Simulation summary

formula  symmetry  case  method  remark  mean Fermi velocity [10⁵ m/s]
face-centered cubic elemental ruthenium  -  P = 4 GPa  GGA-PBE  doubtful  6.769
Pb2CGe  R3m  +1.8% shear strain between [0001] and [1-100]  SCAN  doubtful  8.458